{"formula": "α-cristobalite SiO2(101) slab terminated by single silanols at a coverage of 4.9 nm⁻²", "case": "reaction O-H* + MoO2Cl2 → O-MoO2Cl* + HCl at a full inhibitor layer of (dimethylamino)trimethylsilane (bound by SiMe3(NMe2) + H* → SiC3H9* + C2H7N; 2.5 per nm²), 1.63 nm² surface unit cell, gas-phase pressure of 10 Pa", "xc": "transition-state theory on HSE06-D3(BJ)//r²SCAN+rVV10", "remark": "not checked against measurements; with estimated vibrations", "log10 of the site-normalized net reaction rate in s⁻¹ at 250 °C, with competing channels neglected": -6.7, "log10 of the site-normalized net reaction rate in s⁻¹ at 400 °C, with competing channels neglected": -5.6, "log10 of the site-normalized net reaction rate in s⁻¹ at 550 °C, with competing channels neglected": -4.9}
{"formula": "amorphous Si3N4 film surface with NH2 and NH site densities of 4.3 and 4.3 nm⁻², respectively", "case": "reaction Ru(tmm)(CO)3 → Ru(tmm)(CO)2* + CO (Ru(tmm)(CO)3 = tricarbonyl(trimethylenemethane)ruthenium) at a full inhibitor layer of acetylacetone (enol) (bound by Hacac + NH2* → C5H7O2* + NH3; 3.4 per nm²), less one molecule per cell,, 1.16 nm² surface unit cell, gas-phase pressure of 10 Pa", "xc": "transition-state theory on r²SCAN+rVV10", "remark": "not checked against measurements; from a constrained structure, not a true saddle; its edge-sharing tetrahedra may be unusually reactive; one patch of a glass that a learned potential made; the slab has a lower form; with estimated vibrations", "log10 of the site-normalized net reaction rate in s⁻¹ at 150 °C, with competing channels neglected": -15.7, "log10 of the site-normalized net reaction rate in s⁻¹ at 250 °C, with competing channels neglected": -12.7, "log10 of the site-normalized net reaction rate in s⁻¹ at 350 °C, with competing channels neglected": -10.7}
{"formula": "bare W(110) surface", "case": "reaction phenol → OPh* + H* (by O-H scission), 1.13 nm² surface unit cell, gas-phase pressure of 10 Pa", "xc": "transition-state theory on optB88-vdW//r²SCAN+rVV10", "remark": "r2SCAN+rVV10 missed its lab check on sticking probabilities", "log10 of the site-normalized net reaction rate in s⁻¹ at 150 °C, with competing channels neglected": 4.4, "log10 of the site-normalized net reaction rate in s⁻¹ at 250 °C, with competing channels neglected": 4.4, "log10 of the site-normalized net reaction rate in s⁻¹ at 350 °C, with competing channels neglected": 4.3, "log10 of the site-normalized net reaction rate in s⁻¹ at 450 °C, with competing channels neglected": 4.3}
{"formula": "a-HfO2 slab with 6.7 surface OH per nm²", "case": "reaction O-[C6H11]* + Ru(EtCp)2 → O-Ru(EtCp)* + [C6H11]EtCp (Ru(EtCp)2 = bis(ethylcyclopentadienyl)ruthenium) at a full inhibitor layer of 3-hexyne (bound by hexyne + H* → C6H11*; 2.5 per nm²), less one molecule per cell,, 1.19 nm² surface unit cell, gas-phase pressure of 10 Pa", "xc": "transition-state theory on ωB97M-V//r²SCAN+rVV10", "remark": "not checked against measurements; crowded by its periodic images; one patch of a glass that a learned potential made; with estimated vibrations", "log10 of the site-normalized net reaction rate in s⁻¹ at 150 °C, with competing channels neglected": -35.1, "log10 of the site-normalized net reaction rate in s⁻¹ at 250 °C, with competing channels neglected": -28.7, "log10 of the site-normalized net reaction rate in s⁻¹ at 350 °C, with competing channels neglected": -24.4}
{"formula": "bare Cu(111) surface", "case": "reaction SiH3(NiPr2) → C6H16NSi* + H* (by C-H scission; SiH3(NiPr2) = (diisopropylamino)silane) at a full inhibitor layer of aniline (bound by aniline → C6H6N* + ½ H2; 5.4 per nm²), less one molecule per cell,, 1.48 nm² surface unit cell, gas-phase pressure of 10 Pa", "xc": "transition-state theory on rev-vdW-DF2//r²SCAN+rVV10", "remark": "not checked against measurements; assumes that the H is carried off; with estimated vibrations", "log10 of the site-normalized net reaction rate in s⁻¹ at 150 °C, with competing channels neglected": -29.9, "log10 of the site-normalized net reaction rate in s⁻¹ at 250 °C, with competing channels neglected": -24.5, "log10 of the site-normalized net reaction rate in s⁻¹ at 350 °C, with competing channels neglected": -20.7}
{"formula": "pristine (100) surface of TiN", "case": "reaction Mo(PhEt)2 → C16H19Mo* + H* (by C-H scission, on the surface's metal atoms; Mo(PhEt)2 = bis(ethylbenzene)molybdenum) at a full inhibitor layer of aniline (bound by aniline → C6H6N* + ½ H2; 4.5 per nm²), 1.78 nm² surface unit cell, gas-phase pressure of 10 Pa", "xc": "transition-state theory on r²SCAN+rVV10", "remark": "not checked against measurements; a structure isn't fully relaxed; from a constrained structure, not a true saddle; the final products' energy is unknown; with estimated vibrations", "log10 of the site-normalized net reaction rate in s⁻¹ at 150 °C, with competing channels neglected": -45.5, "log10 of the site-normalized net reaction rate in s⁻¹ at 250 °C, with competing channels neglected": -37.2, "log10 of the site-normalized net reaction rate in s⁻¹ at 350 °C, with competing channels neglected": -31.5}
{"formula": "bare Co(0001) surface", "case": "reaction MoO2Cl2 → MoOCl2* + O* at a full inhibitor layer of acetylacetone (enol) (bound by Hacac → C5H7O2* + ½ H2; 2.7 per nm²), less one molecule per cell,, 1.47 nm² surface unit cell, gas-phase pressure of 10 Pa", "xc": "transition-state theory on rev-vdW-DF2//r²SCAN+rVV10", "remark": "not checked against measurements; from a constrained structure, not a true saddle; the product can fall back, so it assumes a further step that takes 1 s; with estimated vibrations", "log10 of the site-normalized net reaction rate in s⁻¹ at 250 °C, with competing channels neglected": -5.5, "log10 of the site-normalized net reaction rate in s⁻¹ at 400 °C, with competing channels neglected": -4.3, "log10 of the site-normalized net reaction rate in s⁻¹ at 550 °C, with competing channels neglected": -4.8}
{"formula": "bare amorphous Al2O3 surface", "case": "reaction O-[C4H12NSi]* + HfCl4 → O-HfCl3* + [C4H12NSi]Cl* at a full inhibitor layer of (dimethylamino)trimethylsilane (bound by SiMe3(NMe2) → SiC4H12N* + CH3*; 0.9 per nm²), 1.11 nm² surface unit cell, gas-phase pressure of 10 Pa", "xc": "transition-state theory on optB88-vdW//r²SCAN+rVV10", "remark": "not checked against measurements; from a constrained structure, not a true saddle; one patch of a glass that a learned potential made; the product can fall back, so it assumes a further step that takes 1 s; with estimated vibrations", "log10 of the site-normalized net reaction rate in s⁻¹ at 150 °C, with competing channels neglected": -16.1, "log10 of the site-normalized net reaction rate in s⁻¹ at 250 °C, with competing channels neglected": -10.5, "log10 of the site-normalized net reaction rate in s⁻¹ at 350 °C, with competing channels neglected": -7.8}
{"formula": "bare Ru(0001) surface", "case": "reaction Ru(EtCp)(dmpd) → C14H19Ru* + H* (by C-H scission; Ru(EtCp)(dmpd) = (2,4-dimethylpentadienyl)(ethylcyclopentadienyl)ruthenium), 1.01 nm² surface unit cell, gas-phase pressure of 10 Pa", "xc": "transition-state theory on rev-vdW-DF2//r²SCAN+rVV10", "remark": "this method missed its lab check on sticking probabilities; a lower path may exist; assumes that the H is carried off; crowded by its periodic images; the adsorbed molecule has a nearly broken bond", "log10 of the site-normalized net reaction rate in s⁻¹ at 150 °C, with competing channels neglected": -4.2, "log10 of the site-normalized net reaction rate in s⁻¹ at 250 °C, with competing channels neglected": -0.6, "log10 of the site-normalized net reaction rate in s⁻¹ at 350 °C, with competing channels neglected": 1.8, "log10 of the site-normalized net reaction rate in s⁻¹ at 450 °C, with competing channels neglected": 3.5}
{"formula": "bare Mo(110) surface", "case": "reaction Mo(CO)6 → Mo(CO)5* + CO* at a full inhibitor layer of trimethylamine (bound by NMe3 → C3H8N* + ½ H2; 3.3 per nm²), 1.54 nm² surface unit cell, gas-phase pressure of 10 Pa", "xc": "transition-state theory on optB88-vdW//r²SCAN+rVV10", "remark": "not checked against measurements; from a constrained structure, not a true saddle; the rate leaves out the wait in a deeper state, so may be far too fast; the top may be a constrained point on the way into the layer; with estimated vibrations", "log10 of the site-normalized net reaction rate in s⁻¹ at 150 °C, with competing channels neglected": 0.2, "log10 of the site-normalized net reaction rate in s⁻¹ at 250 °C, with competing channels neglected": -0.2, "log10 of the site-normalized net reaction rate in s⁻¹ at 350 °C, with competing channels neglected": -0.4}
{"formula": "clean (001) surface of C54-type TiSi2", "case": "reaction Ru(tmm)(CO)3 → Ru(CO)3* + tmm* (Ru(tmm)(CO)3 = tricarbonyl(trimethylenemethane)ruthenium), 1.57 nm² surface unit cell, gas-phase pressure of 10 Pa", "xc": "transition-state theory on rev-vdW-DF2//r²SCAN+rVV10", "remark": "this method missed its lab check on sticking probabilities; from a constrained structure, not a true saddle; the slab has a lower form; with estimated vibrations", "log10 of the site-normalized net reaction rate in s⁻¹ at 150 °C, with competing channels neglected": 4.2, "log10 of the site-normalized net reaction rate in s⁻¹ at 250 °C, with competing channels neglected": 4.2, "log10 of the site-normalized net reaction rate in s⁻¹ at 350 °C, with competing channels neglected": 4.1, "log10 of the site-normalized net reaction rate in s⁻¹ at 450 °C, with competing channels neglected": 4.1}
{"formula": "bare Pt(111) surface", "case": "reaction Ru(tmm)(CO)3 → Ru(tmm)(CO)2* + CO* (Ru(tmm)(CO)3 = tricarbonyl(trimethylenemethane)ruthenium) at a full inhibitor layer of butanethiol (bound by BuSH → C4H9S* + ½ H2; 5.4 per nm²), less one molecule per cell,, 1.67 nm² surface unit cell, gas-phase pressure of 10 Pa", "xc": "transition-state theory on optB88-vdW//r²SCAN+rVV10", "remark": "not checked against measurements; a higher saddle may lie on the way; from a constrained structure, not a true saddle; the product can fall back, so it assumes a further step that takes 1 s; with estimated vibrations", "log10 of the site-normalized net reaction rate in s⁻¹ at 150 °C, with competing channels neglected": -9.7, "log10 of the site-normalized net reaction rate in s⁻¹ at 250 °C, with competing channels neglected": -10.5, "log10 of the site-normalized net reaction rate in s⁻¹ at 350 °C, with competing channels neglected": -10.9}
{"formula": "native copper oxide modeled as Cu2O(100) with 5.6 bridging OH nm⁻²", "case": "reaction [C6H6N]* + MoCl5 → Cl* + [C6H6N]MoCl4 at a full inhibitor layer of aniline (bound by aniline + OH* → C6H6N* + H2O; 4.2 per nm²), 1.43 nm² surface unit cell, gas-phase pressure of 10 Pa", "xc": "transition-state theory on r²SCAN+rVV10", "remark": "not checked against measurements; a surface atom is drawn up, over an unknown barrier; from a constrained structure, not a true saddle; in the adsorbed product the ligand only bridges to the surface; its electronic state is in doubt; other bonds change too; the adsorbed precursor is ionized, so this holds only at about one per cell; with estimated vibrations", "log10 of the site-normalized net reaction rate in s⁻¹ at 250 °C, with competing channels neglected": -9.4, "log10 of the site-normalized net reaction rate in s⁻¹ at 400 °C, with competing channels neglected": -7.3, "log10 of the site-normalized net reaction rate in s⁻¹ at 550 °C, with competing channels neglected": -5.9}
{"formula": "disordered RuO2 layer on Ru(0001), with 3.8 OH per nm² (a model of ruthenium's native oxide)", "case": "reaction O-H* + Hf(NMe2)4 → O-Hf(NMe2)3* + HNMe2 (Hf(NMe2)4 = tetrakis(dimethylamido)hafnium), 1.57 nm² cell, gas at 10 Pa", "xc": "transition-state theory on rev-vdW-DF2//r²SCAN+rVV10", "remark": "this method missed its lab check on sticking probabilities; a structure isn't fully relaxed; includes a change of the surface's moments; includes a rearrangement of the surface; its electronic state is in doubt; one patch of a glass that a learned potential made", "log10 of the site-normalized net reaction rate in s⁻¹ at 150 °C, with competing channels neglected": 4.1, "log10 of the site-normalized net reaction rate in s⁻¹ at 250 °C, with competing channels neglected": 4.1, "log10 of the site-normalized net reaction rate in s⁻¹ at 350 °C, with competing channels neglected": 4.0, "log10 of the site-normalized net reaction rate in s⁻¹ at 450 °C, with competing channels neglected": 4.0}
{"formula": "a-Ta2O5 slab with 4.7 surface OH per nm²", "case": "reaction Ru(tmm)(CO)3 → Ru(tmm)(CO)2* + CO (Ru(tmm)(CO)3 = tricarbonyl(trimethylenemethane)ruthenium) at a full inhibitor layer of acetic acid (bound by AcOH + OH* → C2H3O2* + H2O; 3.9 per nm²), less one molecule per cell,, 1.27 nm² surface unit cell, gas-phase pressure of 10 Pa", "xc": "transition-state theory on r²SCAN+rVV10", "remark": "not checked against measurements; from a constrained structure, not a true saddle; one patch of a glass that a learned potential made; other bonds change too; the slab has a lower form; with estimated vibrations", "log10 of the site-normalized net reaction rate in s⁻¹ at 150 °C, with competing channels neglected": -12.3, "log10 of the site-normalized net reaction rate in s⁻¹ at 250 °C, with competing channels neglected": -10.1, "log10 of the site-normalized net reaction rate in s⁻¹ at 350 °C, with competing channels neglected": -8.6}
{"formula": "Si(100)-(2×1), with one H on each dimer atom, carrying the product of Mo(CO)6 → Mo(CO)5* + CO", "case": "reaction Mo(CO)5* + H2 → Mo(CO)4(H2)* + CO, 1.18 nm² surface unit cell, gas-phase pressure of 10 Pa", "xc": "transition-state theory on HSE06-D3(BJ)//r²SCAN+rVV10", "remark": "not checked against measurements; a lower path may exist; the ligand could probably leave far faster unaided", "log10 of the site-normalized net reaction rate in s⁻¹ at 150 °C, with competing channels neglected": -11.8, "log10 of the site-normalized net reaction rate in s⁻¹ at 250 °C, with competing channels neglected": -8.5, "log10 of the site-normalized net reaction rate in s⁻¹ at 350 °C, with competing channels neglected": -6.3, "log10 of the site-normalized net reaction rate in s⁻¹ at 450 °C, with competing channels neglected": -4.7}
{"formula": "a-WO3 surface (4.1 OH nm⁻²) representing the native oxide of tungsten", "case": "reaction [C4H12NSi]H* + Hf(NMe2)4 → [C4H12NSi]Hf(NMe2)3* + HNMe2 (Hf(NMe2)4 = tetrakis(dimethylamido)hafnium) at a full inhibitor layer of bis(dimethylamino)dimethylsilane (bound by SiMe2(NMe2)2 + 2 H* → SiC4H13N* + C2H7N; 2.0 per nm²), 1.46 nm² surface unit cell, gas-phase pressure of 10 Pa", "xc": "transition-state theory on HSE06-D3(BJ)//r²SCAN+rVV10", "remark": "not checked against measurements; a structure isn't fully relaxed; from a constrained structure, not a true saddle; one patch of a glass that a learned potential made; other bonds change too; the reference layer relaxed to a lower form; with estimated vibrations", "log10 of the site-normalized net reaction rate in s⁻¹ at 150 °C, with competing channels neglected": -17.2, "log10 of the site-normalized net reaction rate in s⁻¹ at 250 °C, with competing channels neglected": -15.0, "log10 of the site-normalized net reaction rate in s⁻¹ at 350 °C, with competing channels neglected": -13.5}